Simulation summary

| compound | symmetry | case | functional | remark | result |
|---|---|---|---|---|---|
| yttrium-doped wurtzite AlN (16.7% of cation sites) | - | (0001) film biaxially strained by +3%, one Al40Y8N48 SQS, P reversal in 48 f.u., lowest path found, path unconstrained | LDA | not checked against measurements | ferroelectric switching energy barrier 54.5 meV per formula unit |
| reaction NH3* → NH2* + H* on Ru(0001) precovered with 1.3 dmbd per nm² | - | 1.59 nm² cell, dmbd: 2,3-dimethylbutadiene | r2SCAN+rVV10//rev-vdW-DF2 | the same calculation in rev-vdW-DF2 missed its lab check on clean surfaces' barriers | activation barrier relative to the adsorbed reactant 1.23 eV; reverse activation barrier from the separately adsorbed products 1.49 eV |
| the gas-phase reaction SnCl(NMe2)3 → SnCl(NMe2)2 + NMe2 | - | - | a collision-limit estimate on CCSD(T)//PBE0-D3(BJ) | not checked against measurements; the program warned about an electronic state | log10 of the upper limit to the high-pressure-limit rate constant (s⁻¹) at 200 °C -9.3; log10 of the upper limit to the high-pressure-limit rate constant (s⁻¹) at 300 °C -4.0; log10 of the upper limit to the high-pressure-limit rate constant (s⁻¹) at 400 °C -0.3 |
| SiC | F-43m | recoiling C atom, bonded to 4 Si, 184-atom cell at 0 K, kicked about 3° off [100], 52° from pointing at a bonded neighbour, on a line that passes 0.2 Å from the C atom 4.3 Å ahead, one trajectory after a recoil of 18.8 eV | HSE06 on r2SCAN geometries | not checked against measurements | stored energy of the relaxed damage 11.52 eV |
| adatom of Se on free-standing monolayer WSe2 (2H) under 2% biaxial compression | - | - | rev-vdW-DF2 | such values missed their lab check | ε(0/−) − Ev 1.68 eV; Ec − ε(0/−) -0.13 eV; ε(0/-1) vs. vacuum -3.56 eV |
| CH2OH(a) → CHOH(a) + H(a) on the Si-terminated (110) face of Mo5Si3 | - | - | harmonic transition-state theory on optB88-vdW//rev-vdW-DF2 | the same calculation in rev-vdW-DF2 missed its lab check on barriers; the barrier may be too low, as DFT didn't follow the whole path | log10(kf/s⁻¹) at 200 °C 7.1; log10(kf/s⁻¹) at 300 °C 8.2; log10(kf/s⁻¹) at 400 °C 9.0; log10 of the site-normalized backward rate constant in s⁻¹ at unit coverages, 300 °C 7.8 |
| hexagonal Pt3LiB | P-62m | geometry optimized at the r²SCAN level | PBEsol | - | Fermi velocity averaged over the Fermi surface 6.70 ×10⁵ m/s |
| gas-phase reaction Ir(mmp)3 → Ir(mmp)2 + mmp | - | mmp: 1-methoxy-2-methyl-2-propoxo | a collision-limit estimate on ωB97M-V//PBE0-D3(BJ) | not checked against measurements | log10 of the upper limit to the high-pressure-limit rate constant (s⁻¹) at 200 °C -4.7; log10 of the upper limit to the high-pressure-limit rate constant (s⁻¹) at 300 °C 0.0; log10 of the upper limit to the high-pressure-limit rate constant (s⁻¹) at 400 °C 3.2 |